{"formula": "monoclinic ScYSi₂O₇", "sg": "C2/c", "case": "C2 order with 33% unlike pairs", "xc": "DFT (PBE)", "remark": "doubtful", "hole conductivity effective mass (directional harmonic mean) [m_e]": 2.916}
{"formula": "Ag2CuSn", "sg": "Pmn21", "xc": "PBE+D3", "near-Fermi-level density of states (DOS, window half-width ≈ 0.2 eV) [states/eV per atom]": 0.275}